Computed values

| Crystal | Case | Functional | Remark | Result |
|---|---|---|---|---|
| Ru in place of one Al atom 5.5 Å below the Al-terminated γ-TiAl(110) surface | indices of the four-atom cell | rev-vdW-DF2 | - | Ru z-coordinate relative to the top atoms of the clean slab (positive towards vacuum) -5.56 angstrom; off-site displacement of Ru 0.02 angstrom; shortest Ru–Al distance 2.76 angstrom; shortest Ru–Ti distance 2.77 angstrom; atoms-in-molecules (AIM) charge of ruthenium -2.22 e; maximum host-atom displacement Δr_max 0.06 angstrom |
| elementary step CNH2* + * → CNH* + H* on Mo3Si(110) with Si termination | - | rev-vdW-DF2 | - | breaking N-H bond distance at the TS 1.49 angstrom; magnitude of the imaginary frequency at the transition state in the rigid-slab approximation 1294 cm^-1; net Bader charge of the adsorbate at the transition state -1.35 e; ZPE correction to E_a,fwd -0.23 eV |
| pseudomorphic Cu/Pt(110) | - | rev-vdW-DF2 | the same calculation in r2SCAN+rVV10 missed its lab check on wetting; two layers have merged into one denser, buckled layer | layer-resolved formation energy per atom, ML 3, relative to unstrained bulk metal -0.09 eV |
| reactant complex for HfI4 + SiF(OH)(OSiH3)2 → Hf(OSiF(OSiH3)2)I3 + HI in the gas phase | singlet; second reactant: a molecular model of a silanol beside a fluoride; surface modeled: silica | PW6B95-D3(BJ)//ωB97X-D3(BJ) | not checked against measurements | enthalpy relative to the separated reactants at 298 K -73.0 kJ mol⁻¹ |